Q: What does HSE03 give for the (100) surface of V9W (space group P21/m) (14.0 Å film) (remark: doubtful: it includes the strain energy of another functional's geometry)?
A: The surface energy σ is 2.99 J m⁻².

Task: estimate the HSE06 result for the (110) surface of B2NP (space group Pmc21) (5.0 Å film).
Answer: surface energy σ -0.26 J m⁻²

Task: estimate the vdW-DF-cx result for TaTi5N6 (010) (space group C2/m) (film thickness 13.5 Å) (remark: doubtful: it includes the strain energy of another functional's geometry).
Answer: surface energy σ 3.14 J m⁻²

Task: estimate the LDA result for AlTiLaGe2 (100) (space group I-4m2) (film thickness 10.2 Å) (remark: doubtful: it includes the strain energy of another functional's geometry).
Answer: surface energy σ 1.61 J m⁻²

Q: What does SCAN+rVV10 give for the (10-10) surface of TiTaAl (space group P63/mmc) (3.9 Å film) (remark: doubtful: it includes the strain energy of another functional's geometry)?
A: The surface energy σ is 2.62 J m⁻².

Task: estimate the r²SCAN+SOC result for the (10-10) surface of Rh3Sn (space group P63/mmc) (9.6 Å film).
Answer: surface energy σ 1.43 J m⁻²

Task: estimate the HSE06 result for the (100) surface of HfZr2N (space group Cmc21) (4.8 Å film) (remark: doubtful: it includes the strain energy of another functional's geometry).
Answer: surface energy σ 2.15 J m⁻²

Q: What does HSE06 give for the (11-20) surface of CoPd (space group P-6m2) (4.0 Å film) (remark: doubtful: it includes the strain energy of another functional's geometry)?
A: The surface energy σ is 1.49 J m⁻².